First-principles data

## CaZn3O4 in Cm, P1 order with 46% unlike pairs
GGA-PBEsol results
ΔHf: -1.82 eV/atom

## HfMgTi2As2 in I4mm
revTPSS results
remark: doubtful: it includes the strain energy of another functional's geometry
ΔHf: -0.73 eV/atom

## La3Pd4Cu4 in Immm
r2SCAN+D3(BJ)-ATM+SOC results
remark: doubtful: it includes the strain energy of another functional's geometry
ΔHf: -0.51 eV/atom

## AuSnBi in F-43m
HSE06 results
remark: doubtful: it includes the strain energy of another functional's geometry
ΔHf: -0.02 eV/atom